* Ba<sub>3</sub>SrLi<sub>3</sub>AgAs<sub>4</sub> [Cm]: r2SCAN m<sub>h</sub>* (harmonic average over directions) 0.278 m_0, arithmetic mean of the Voigt and Reuss shear moduli 30.69 GPa, Hill-averaged Young's modulus 74.06 GPa, highest phonon frequency at q = 0 for the cell used in the calculation 367.2 cm^-1, mixing enthalpy with respect to Imm2 Ba<sub>4</sub>Li<sub>3</sub>AgAs<sub>4</sub> and Imm2 Sr<sub>4</sub>Li<sub>3</sub>AgAs<sub>4</sub> 5.994 meV atom⁻¹, Hill-averaged Poisson ratio 0.207